DFT results

With transition-state theory on r2SCAN+rVV10, we obtain for tris(acetylacetonato)iridium adsorbed on a full inhibitor layer of (dimethylamino)trimethylsilane (bound by SiMe3(NMe2) + H* → SiC3H9* + C2H7N; 0.7 per nm²) on methylated amorphous SiO2 (a model of SiOCH), with 2.8 Si-CH3 and 1.4 OH per nm² (1.45 nm² cell, gas at 10 Pa) (remark: not checked against measurements; crowded by its periodic images; one patch of a glass that a learned potential made; the slab may have a lower form; with estimated vibrations) a log10 of the equilibrium fractional coverage by the intact molecule, ignoring reactions (250 °C) of -6.5.

Calculations on Si2Cl6 adsorbed on a full inhibitor layer of aniline (bound by aniline → C6H6N* + ½ H2; 2.0 per nm²), less one molecule per cell, on clean W(110) (1.48 nm² supercell, gas pressure 10 Pa) with transition-state theory on optB88-vdW//r2SCAN+rVV10 (remark: not checked against measurements; a better pose may have been missed; with estimated vibrations) yield a log10 of the equilibrium fractional coverage by the intact molecule, ignoring reactions (400 °C) of -7.3.